Computed values

## interstitial H near the interface of amorphous Al2O3 on amorphous Si3N4, 4.0 Å into the amorphous Si3N4 from interface 2, bonded to 1 N at charge +1, bonded to 1 N at charge -1
HISS results
remark: one site in one model; one charge is only metastable; the H stays a proton, with its electrons on the stack's own atoms; the same calculation in HSE06 missed its lab check
thermodynamic charge-state transition energy (+1/0) measured from the valence band top of amorphous Si₃N₄: 5.94 eV